We ran rev-vdW-DF2 on an ordered monolayer of the thiol C7H8S (R-SH → RS* + ½ H2, R = benzyl) on bare Cu(111) (5.21 molecules per nm², 2 per cell) (remark: without the metal adatoms that real thiolates bind) and found that its average number of bonds formed with the substrate is 2.5 per molecule and its average length of the bonds between the molecule's sulfur and surface copper is 2.37 Å.
We ran rev-vdW-DF2 on an ordered monolayer of the phosphonic acid C12H11O3P (R-PO(OH)2 → RPO3H* + H*, R = biphenyl-4-yl, H* on a surface anion) on bare m-HfO₂(001) surface (2.53 molecules/nm², 2 per cell) (remark: protons moved, so the layer isn't quite the equation's product; includes a rearrangement of the surface) and found that its average number of bonds formed with the substrate is 4 per molecule and its average length of the bonds between the molecule's oxygen and surface hafnium is 2.26 Å.